| compound | space group | case | functional | N(E) within ~0.4 eV of EF [states/eV per atom] |
|---|---|---|---|---|
| BaHf3N4 | P63/mmc, no. 194 | P_N (3-fold site), site fraction 1/24 | r²SCAN | 0.261 |